First-principles data

compound & space group & system & method & electron affinity [eV] & measured \\
\hline
RaGaAs & P3m1, trigonal & (11$\bar{2}$0) facet, 8.7 Å film & DFT (PBEsol) & 3.00 & - \\
NbSiC$_2$ & Pmn2$_1$, orthorhombic & (100) facet, 6.3 Å film & DFT (r2SCAN) & 4.16 & - \\
Cs$_2$K$_2$OsO$_4$ & C2/m, monoclinic & (010) facet, 6.4 Å film & DFT (r2SCAN) & 0.85 & - \\
BaHgAsF & P4/nmm & (100) surface, 4.4 Å film & hybrid DFT (HSE06) & 2.97 & - \\
CdS & R3m, rhombohedral & (11$\bar{2}$0) facet, 8.2 Å film & DFT-LDA & 4.59 & CdS (P63mc): electron affinity = 4.5 eV \\
SrCuBiSe$_3$ & P2$_1$/m, monoclinic & (010) facet, 4.1 Å film & HISS+SOC & 3.32 & - \\
Na$_2$AgCl$_3$ & I4/mmm, tetragonal & (001) facet, 8.3 Å film & DFT (PBEsol) & 2.62 & - \\
InSb & P4$_2$/mnm, tetragonal & (001) facet, 11.6 Å film & DFT (PBEsol) & 4.32 & InSb (cubic, F-43m): electron affinity = 4.59 eV \\
ordered Sr$_{0.5}$Ca$_{0.5}$I$_2$ & P2/m, monoclinic & 2D slab, 1 layer & rev-vdW-DF2 & 2.90 & - \\
trigonal K$_2$SiH$_6$ & - & (11$\bar{2}$0) facet, 10.6 Å film & hybrid DFT (HSE06) & 1.97 & - \\
ordered In$_{0.5}$Ga$_{0.5}$P & Cm, monoclinic & (010) facet, 8.0 Å film & HISS & 3.81 & - \\
Ga2Al3As3Sb2 & Imm2 & (100) surface, 8.3 Å film & DFT (r2SCAN) & 4.03 & - \\
GeSi3 & Pmmn & (100) surface, 11.7 Å film, hydrogen-capped & vdW-DF-C09 & 3.62 & - \\
ScAgSe2 & P212121 & (100) surface, 9.9 Å film & DFT (PBEsol) & 4.46 & - \\
Cs3Cl2Br & P-3m1 & (10-10) surface, 12.8 Å film & SCAN & 1.28 & - \\
BaSiTe3 & P-1 & (010) surface, 7.7 Å film & hybrid DFT (HSE06) & 3.61 & - \\